Computed values

## Au4IrO4 (C2/m)
r2SCAN results
density ρ: 12.77 g/cm3
formation energy ΔEcp relative to the most competing phases: 444 meV atom⁻¹
cohesive energy: 3.50 eV atom⁻¹
N(EF): 0.27 per eV per atom